Calculated properties

At the rev-vdW-DF2 level, the reaction Ru(CH3C(O)CHC(CH2)O)(acac)(CO)2* → Ru(acac)(CO)2* + CH3C(O)CHC(CH2)O* on Al/Ru-terminated RuAl(110) (acac: acetylacetonate) (remark: the barrier may be far too high, as the path may not begin at the reactant's lowest pose) shows a Ru-O distance in the transition state (breaking bond) of 2.67 Å, a magnitude of the transition state's imaginary frequency (rigid slab) of 68 cm-1, a net Bader charge on the adsorbate in the transition state of -2.18 e and a zero-point correction to the forward barrier of -0.01 eV.